With r2SCAN molecular dynamics, we obtain for a recoiling Sb atom in GaSb in F-43m (bonded to 4 Ga, 144-atom cell at 0 K, kicked about 3° off [100], 52° from pointing at a bonded neighbour, on a line that passes 2.0 Å from the Ga atom 4.7 Å ahead, one trajectory after a recoil of 13.1 eV) a kinetic energy of the primary knock-on atom at 76.92 fs of 4.36 eV, a kinetic energy of the primary knock-on atom at 119.6 fs of 1.18 eV, a kinetic energy of the primary knock-on atom at 172.1 fs of 0.09 eV, a kinetic energy of the primary knock-on atom at 254.6 fs of 0.20 eV, a kinetic energy of the primary knock-on atom at 382.1 fs of 0.26 eV and a kinetic energy of the primary knock-on atom at 574.06 fs of 1.99 eV.
With HSE06, we obtain for a Ca–Li defect pair (CaGa–LiGa) in GaN (charge -2, spin 1/2, about Cs symmetry, nucleus: N with 3 Ga at 1.88 to 1.89 Å and 1 Li at 2.00 Å, 3.11 Å from the atom with the most spin, mean of 2 alike) an atomic p spin population ρ$_p$ (PAW sphere) of 0.015 electrons.
With optB88-vdW//rev-vdW-DF2, we obtain for the overall deposition reaction Rh(CH$_2$CHCH$_2$)(CO)$_2$(g) + 3 NH$_3$(g) → Rh(s) + 3 HCN(g) + 2 CO(g) + 11/2 H$_2$(g) (remark: this method missed its lab check, putting depositions too far uphill) a reaction energy from total electronic energies of 7.11 eV, a thermodynamic driving force as ΔG of reaction at 200 °C, each gas at 1 bar of 1.78 eV, a thermodynamic driving force as ΔG of reaction at 300 °C, each gas at 1 bar of 0.94 eV and a thermodynamic driving force as ΔG of reaction at 400 °C, each gas at 1 bar of 0.09 eV.
Calculations on a Ga atom (with a share of the trapped electrons; neighbours O at 1.88, 1.94 and 1.94 Å; nearest metal Ga at 2.41 Å; 3.41 Å from the defect) at interstitial H (charge -1; as a hydroxyl; nearest metals Ga at 2.4 Å, Ga at 2.5 Å, Ga at 2.7 Å, Ga at 3.3 Å and Ga at 3.3 Å) in amorphous Ga2O3 with LAK on r2SCAN geometries (remark: such values missed their lab check; a learned potential made the glass; metals trap two of the electrons; includes a lasting rearrangement of the glass) yield a ⁷¹Ga NMR quadrupolar coupling parameter C_Q of 27.1 MHz and an electric-field-gradient (EFG) asymmetry η of 0.82.
Calculations on a Ga atom (bonded to 3 N at 1.87 to 1.88 Å and 1 H at 1.93 Å; bonded to the added H; 3.3 Å into the GaN from the interface at the N face (000-1) of GaN) at interstitial H (charge +1; 5.2 Å into the GaN from the interface at the N face (000-1) of GaN) in a stack of Si3N4 on the polar faces of GaN with HSE06 ΔSCF (remark: atoms' shifts narrowly missed their lab check; one small model of the interface) yield a Ga 2p XPS chemical shift relative to the average binding energy inside defect-free GaN of 1.43 eV.
Calculations on a Zn atom (bonded to 4 O; 1.91 Å from the defect) at an O vacancy (charge +2; the missing O was bonded to 2 Ga and 1 Zn; nearest metals Ga at 1.8 Å, Zn at 1.9 Å, Ga at 2.7 Å, In at 3.1 Å and Zn at 3.1 Å) in a-InGaZnO (In:Ga:Zn = 1:3:6) with HSE06 on r2SCAN geometries (remark: such values missed their lab check; a learned potential made the glass) yield a zinc-67 quadrupolar coupling C_Q of 40.4 MHz.
With HSE06, we obtain for Si on Al's site next to Zr on Al's site in alpha-Al2O3 in R-3c (charge -1, spin 1/2, about C1 symmetry, nucleus: O with 1 Si at 1.75 Å and 3 Al at 1.87 to 2.13 Å, 3.58 Å from the atom with the most spin) (remark: this charge is never the stable one) an atomic p spin population ρ$_p$ (PAW sphere) of 0.003 electrons.
Calculations on Cd-doped Si (Fd-3m, 3.9×10²⁰ cm⁻³, 0.781 at.% substitutional Cd) (periodically doped with neutral impurities, r2SCAN cell parameters from before doping) with r2SCAN yield a mean linear strain ε$_{lin}$ if the fixed-cell constraint were released of 0.127 % and a linear lattice strain per unit dopant concentration of 3.28 Å^3.